Simulation summary

formula, symmetry, case, measured, method, result
HgO, P3221, +1.5% biaxial strain in the (11-20) plane, "unstrained HgO (trigonal, P3121): a = 3.577, c = 8.681 Å, density = 11.14 g/cm³", r²SCAN+D3(BJ), lattice constant a 3.616 Å; lattice constant c 8.892 Å; density 10.87 g/cm³; strain normal to the (11-20) plane -1.353 %
tetragonal Al3As2Sb, I-4m2, -, -, r²SCAN, lattice constant a 4.136 Å; lattice constant c 17.51 Å; density 3.908 g/cm³; mean distance to the nearest neighbour 2.509 Å; shortest distance from Al to its first shell of neighbours 2.485 Å; longest distance from Al to its first shell of neighbours 2.626 Å